Computed values

According to r2SCAN+rVV10, the Pm-3m HfIr3(100)/I4/mcm Ni2B(101) interface has a W_sep of 5.10 J m⁻², a minimum interfacial distance of 2.04 Å and a work function difference (film minus the substrate) of -0.15 eV. At the r2SCAN+rVV10 level, F-43m InSb(110) on Cc Cu2SiSe3(010) shows a W_sep of 0.49 J m⁻², a minimum interfacial distance of 2.60 Å and an interface dipole (ID) of -0.51 eV. At the r2SCAN+rVV10 level, Fm-3m DyH2(111) on Fd-3m Ge(111) (remark: this method failed a lab check: work of separation) shows a W_sep of 1.78 J m⁻². According to r2SCAN+rVV10, P42/mnm RuO2(110) on P-4m2 HgCdTe2(001) [zincblende (100)] (remark: this method failed a lab check: work of separation) has a W_sep of 0.60 J m⁻². At the r2SCAN+rVV10 level, P63/mmc Pm(0001) on P21/c Ba2Bi2O5(100) (remark: this method failed a lab check: work of separation) shows a W_sep of 2.35 J m⁻². According to r2SCAN+rVV10, the P213 ZrOS(110)/P21/c LaTaO4(100) interface has a W_sep of 1.69 J m⁻², a minimum interfacial distance of 2.20 Å and an interface dipole (ID) of 2.23 eV. According to r2SCAN+rVV10, Ir(111) on a BaO-terminated BaTiO3(001) (cubic perovskite type) substrate (remark: this method failed a lab check: a work of adhesion's change between two substrates) has a W_sep of 0.78 J m⁻², a min(W_sep, 2γ_metal) of 0.78 J m⁻² and a contact angle (CA) of 137 degrees. At the r2SCAN+rVV10 level, the Im-3m Cr(100)/Ia-3 Dy2O3(110) interface (remark: this method failed a lab check: work of separation) shows a W_sep of 1.51 J m⁻². According to r2SCAN+rVV10, W(110) on CaWO4(112) (scheelite structure) (remark: the interface didn't stay intact; this method failed a lab check: a work of adhesion's change between two substrates) has a W_sep of 1.36 J m⁻², a min(W_sep, 2γ_metal) of 1.36 J m⁻² and a contact angle (CA) of 131 degrees. At the r2SCAN+rVV10 level, the Fm-3m PbSe(110)/F-43m ZnTe(110) interface shows a W_sep of 0.78 J m⁻², a minimum interfacial distance of 2.46 Å and an interface dipole (ID) of -0.59 eV. At the r2SCAN+rVV10 level, the Fm-3m Ag(100)/P42/mnm GeO2(100) interface (remark: this method failed a lab check: work of separation) shows a W_sep of 0.75 J m⁻². According to r2SCAN+rVV10, the Pmn21 WTe2(001)/Pmmn Ag3Sn(100) interface has a W_sep of 0.56 J m⁻², a minimum interfacial distance of 2.86 Å and a work function difference (film minus the substrate) of -0.02 eV. According to r2SCAN+rVV10, the Pm-3m TbMg(111)/P63/mmc Nb2AlC(0001) interface has a W_sep of 3.18 J m⁻², a minimum interfacial distance of 2.91 Å and a work function difference (film minus the substrate) of -1.46 eV. At the r2SCAN+rVV10 level, the R-3c ZnCO3(10-14)/R-3c ScBO3(10-14) interface shows a W_sep of 1.85 J m⁻², a minimum interfacial distance of 2.02 Å and an interface dipole (ID) of 0.42 eV. At the r2SCAN+rVV10 level, the Cm InGa3N4(010) [wurtzite (11-20)]/Pmc21 AlGaN2(100) [wurtzite (11-20)] interface shows a W_sep of 4.76 J m⁻², a minimum interfacial distance of 1.84 Å and an interface dipole (ID) of 0.02 eV. At the r2SCAN+rVV10 level, P21 HfZrO4(001) [ferroelectric hafnia (100)] on Immm K2PtS2(001) shows a W_sep of 0.40 J m⁻², a minimum interfacial distance of 2.77 Å and an interface dipole (ID) of 1.47 eV. At the r2SCAN+rVV10 level, the P21/c La2Si2O7(011)/Pnma LaScO3(100) interface shows a W_sep of 1.14 J m⁻², a minimum interfacial distance of 2.25 Å and an interface dipole (ID) of -0.74 eV. According to r2SCAN+rVV10, the P-4m2 InGaAs2(112) [zincblende (110)]/R3m ZrCl2(0001) interface has a W_sep of 0.20 J m⁻², a minimum interfacial distance of 3.52 Å and an interface dipole (ID) of 0.15 eV. At the r2SCAN+rVV10 level, the P213 RhSi(100)/Fm-3m YP(100) interface shows a W_sep of 1.70 J m⁻², a minimum interfacial distance of 2.44 Å and a work function difference (film minus the substrate) of 0.60 eV. At the r2SCAN+rVV10 level, the I-42d AgAlSe2(101)/F-43m NbFeSb(110) interface shows a W_sep of 1.49 J m⁻², a minimum interfacial distance of 2.42 Å and an interface dipole (ID) of 0.49 eV. At the r2SCAN+rVV10 level, P63/mmc Ru(10-10) on Cmc21 WP2(010) shows a W_sep of 3.69 J m⁻², a minimum interfacial distance of 2.21 Å and a work function difference (film minus the substrate) of -0.17 eV. At the r2SCAN+rVV10 level, the Fm-3m ErSb(100)/P42/mnm GeO2(100) interface (remark: this method failed a lab check: work of separation) shows a W_sep of 1.32 J m⁻². At the r2SCAN+rVV10 level, the Cmcm HfSi2(001)/P6/mmm NbB2(10-11) interface shows a W_sep of 2.56 J m⁻², a minimum interfacial distance of 2.01 Å and a work function difference (film minus the substrate) of 0.04 eV. According to r2SCAN+rVV10, the Fd-3m TiW(110) [bcc (110)]/Fm-3m HfO2(110) interface (remark: this method failed a lab check: work of separation) has a W_sep of 2.21 J m⁻². According to r2SCAN+rVV10, the Fd-3m Fe3O4(100)/Fm-3m MgSe(100) interface (remark: this method failed a lab check: work of separation) has a W_sep of 0.61 J m⁻². At the r2SCAN+rVV10 level, Ba(110) on a Hf-terminated SrHfO3(101) (orthorhombic perovskite type) substrate (remark: this method failed a lab check: a work of adhesion's change between two substrates) shows a W_sep of 1.56 J m⁻², a min(W_sep, 2γ_metal) of 0.80 J m⁻² and a contact angle (CA) of 0 degrees. At the r2SCAN+rVV10 level, Fd-3m TiW(100) [bcc (100)] on Cmcm TaB(010) shows a W_sep of 7.34 J m⁻², a minimum interfacial distance of 2.48 Å and a work function difference (film minus the substrate) of -0.66 eV. According to r2SCAN+rVV10, Pbcn Mo2C(101) on R-3m Sb2Te2Se(0001) (remark: this method failed a lab check: work of separation) has a W_sep of 2.16 J m⁻². At the r2SCAN+rVV10 level, R-3m Bi2Te2Se(0001) on Pnma SrTa2O6(101) shows a W_sep of 0.34 J m⁻², a minimum interfacial distance of 2.68 Å and an interface dipole (ID) of 0.57 eV. According to r2SCAN+rVV10, the I4/mmm WSi2(110)/P63/mmc Na3As(0001) interface (remark: this method failed a lab check: work of separation) has a W_sep of 0.78 J m⁻². According to r2SCAN+rVV10, the F-43m NbFeSb(110)/P4/nmm LaOF(100) interface has a W_sep of 1.72 J m⁻², a minimum interfacial distance of 2.00 Å and an interface dipole (ID) of 2.23 eV. At the r2SCAN+rVV10 level, the Fm-3m Pd(110)/Pnma Rb2ZnCl4(010) interface (remark: this method failed a lab check: work of separation) shows a W_sep of 0.72 J m⁻².